Calculated properties

| Crystal | Space group | Case | Functional | Result |
|---|---|---|---|---|
| KZrO3 | C2/m | - | HSE | Zr–neighbour distance averaged over the 6 closest atoms 2.112 Å |
| HfZrTi2Te8 | P2/m | 1 + 1 superlattice | r²SCAN+D3(BJ) | Zr–neighbour distance averaged over the 6 closest atoms 2.877 Å; Hf–neighbour distance averaged over the 6 closest atoms 2.855 Å |